crystal	space group	system	method	remark	energy of substitution [eV]
rhombohedral BaBiO$_{3}$	-	substitutional Mo on the Bi site (site 2 of 2), 1/6 substitution	r2SCAN	-	-4.6
orthorhombic SrCuO$_{2}$	-	substitutional N on the O site (3-fold site), 1/16 substitution	HSE06	doubtful: it includes the strain energy of another functional's geometry	3.5
trigonal WAlC$_{2}$	P3m1	substitutional N on the C site (next to 1 Al and 3 W), 1/18 substitution	BLYP	doubtful: it includes the strain energy of another functional's geometry	-1.3
orthorhombic Sc$_{4}$In$_{3}$N$_{7}$	Imm2	substitutional Pb on the In site (site 3 of 3), 1/6 substitution	TM	doubtful: it includes the strain energy of another functional's geometry	2.4
monoclinic PdAgF$_{4}$	C2/c	substitutional Cl on the F site (2-fold site), 1/16 substitution	PBEsol	doubtful: it relaxed to a cell whose proportions differ from the given one's by over 8%	0.8
rhombohedral Bi$_{2}$Se$_{3}$	-	substitutional Te on the Se site (6-fold site), 1/21 substitution	HSE06+D3(BJ)	-	0.5
triclinic ordered Sn$_{0.5}$Ge$_{0.5}$Se$_{2}$	P1	substitutional Sb on the Se site (site 3 of 4), 1/24 substitution	PBEsol	doubtful	0.8
tetragonal Ta$_{5}$Mo$_{3}$	I4mm	substitutional vanadium on the Ta site (site 1 of 4), 1/20 substitution	PBEsol	-	0.3
chalcopyrite CdSnAs2	I-42d	Te substituting for Cd, 1 in 8	optB86b-vdW	doubtful: it includes the strain energy of another functional's geometry	1.7
tetragonal Ta$_{4}$RhCo	P4/mcc	substitutional Al on the Co site, 1/4 substitution	MS-PBEl	doubtful: it includes the strain energy of another functional's geometry	1.0
triclinic Pb$_{7}$SnSe$_{3}$Te$_{5}$	P1	substitutional Sb on the Pb site (site 2 of 7), 1/14 substitution	PET-MAD-S 1.6 (machine-learned potential)	-	1.4
YRh4Ge2	P42/mnm	Cu substituting for Rh, 1 in 16	PET-OMat-S (machine-learned potential)	-	0.5
orthorhombic Ti$_{3}$Rh	Cmcm	substitutional Nb on the Ti site (site 1 of 2), 1/24 substitution	PBEsol	-	0.1
chalcopyrite ZnGeAs$_{2}$	I-42d	substitutional Fe on the Ge site, 1/8 substitution	r2SCAN	-	1.2
orthorhombic Ba$_{2}$Au$_{3}$Ga$_{4}$Ge	C222	substitutional Cd on the Ga site (site 2 of 3), 1/12 substitution	rev-vdW-DF2	doubtful: it includes the strain energy of another functional's geometry	0.3
D03 Fe3Ga	Fm-3m	Ag substituting for Ga, 1 in 8	PET-OMat-S (machine-learned potential)	-	2.0